Computed values

At the WC level, GaSb2BP4 (Pm) shows a theoretical electronic band gap of 0.76 eV.

At the DD-RSH-CAM level, MgZrIrAl (F-43m) shows a theoretical electronic band gap of 1.15 eV.

According to sX-LDA, YZr3 (Pmm2) has a theoretical electronic band gap of 0.00 eV.

According to HSE06 hybrid DFT, LiSc2NbO6 (R3) (+4.5% (0001) biaxial strain, out-of-plane dimension fixed) has a theoretical electronic band gap of 5.33 eV.

At the DFT (PBEsol) level, Cd5Hg3S8 (P3m1) ((0001) in-plane biaxial strain of -1%) shows a theoretical electronic band gap of 0.24 eV.

According to SOGGA, Sc2Bi3Sb3S12 (R3) has a theoretical electronic band gap of 1.46 eV.

According to CAM-B3LYP, BeAg2I4 (I-42m) has a theoretical electronic band gap of 6.25 eV.

At the HSE06 hybrid DFT level, ZnHgTe2 (P3m1) shows a theoretical electronic band gap of 0.71 eV.